Computed values

## NbSeI2, atomically thin sheet, -1.2% biaxial strain in its plane
PBEsol results
electron affinity χ: 4.7 eV

## HfSi3C2Ge2 (space group P3m1)
LDA results
average volume per atom: 15 Å³ per atom